Computed values

formula	space group	case	theory	remark	work function [eV]
MgRuCoSi	F-43m	(110) surface, 12.3 Å film	BEEF-vdW	-	4.4
Sc₅GeS₅	-	film with its surfaces parallel to the (100) planes, thickness: approx. 11 Å, indexing: ordered cell	DFT-PBEsol	-	3.8
TaFe₂Pt	I4̄m2	(100) face, thickness t = 5.6 Å	DFT-r2SCAN	-	4.6
GaGe₂Bi	-	film with its surfaces parallel to the (110) planes, roughly 8 Å in thickness, outermost Bi sites occupied by Sb	MS-B86bl	-	4.3
Nb₈Fe	Fmmm	(001) face, thickness t = 13.6 Å	N12	-	4.3
MgZrSn	P4/nmm	(001) surface, 7.8 Å film	DFT-PBEsol	-	4.3
MgYHgTl	F-43m	(110) surface, 12.7 Å film	DFT-PBEsol	-	3.9
AuCu₂NiSn₂	C2/m	(100) face, thickness t = 13.0 Å	DFT-r2SCAN	-	4.6
NbW2S3Te3	Cm	sheet, 1 layer	r2SCAN+rVV10	doubtful	5.0
RhSb₃S₈	R3̄m	2D form, 1 layer thick	r2SCAN+D3(BJ)	-	5.2
YNi₂Al₂	I4/mmm	(100) face, thickness t = 4.0 Å	DFT-HSE06	-	3.7
Sc5Si2Te2	Cmce	(001) surface, 10.8 Å film	DFT-PBEsol	-	2.9
Rh₄PtGa₅	P4/mmm	(110) face, thickness t = 4.1 Å	DFT (LDA)	-	5.0
InBiO₂	P6₃/mmc	(101̄0) face, thickness t = 8.7 Å	DFT-PBEsol	doubtful	4.3
BaSrAu₄	P6/mmm	(112̄0) face, thickness t = 7.1 Å	DFT-r2SCAN	-	3.2
BaAg2Ge2	I4/mmm	(100) surface, 4.6 Å film	DFT-r2SCAN	-	3.3